Calculated properties

With r²SCAN, we obtain for Co10Fe2Na3As36 (P-3) a formation energy of -0.29 eV/atom. With r²SCAN, we obtain for Cu2SiO3 (P2221) a formation energy of -1.63 eV/atom. Calculations on TlPt6Mg5 (P4/mmm) with GGA-PBEsol yield a formation energy of -0.66 eV/atom. With r²SCAN, we obtain for PdNi2Ta (I4/mmm) a formation energy of -0.32 eV/atom. Calculations on WGaN3 (Cmme) with r²SCAN yield a formation energy of -0.32 eV/atom. Calculations on ThCr2Si2-type Ir2SmSi2 with r²SCAN yield a formation energy of -1.17 eV/atom. Calculations on Al18Zn2Hf3Mg (Pmm2) with r²SCAN yield a formation energy of -0.20 eV/atom. With r²SCAN, we obtain for Pt2Ni (R-3m) a formation energy of -0.10 eV/atom. With r²SCAN, we obtain for Ta4SnO11 (P6322) a formation energy of -2.88 eV/atom. Calculations on Ti3VIr2O (Fd-3m) with r²SCAN yield a formation energy of -1.36 eV/atom. Calculations on ZnGdCsSe3 (Cmcm) with r2SCAN+rVV10 yield a formation energy of -1.64 eV/atom. With r2SCAN+rVV10, we obtain for InTh2Te (Cmcm) a formation energy of -0.84 eV/atom.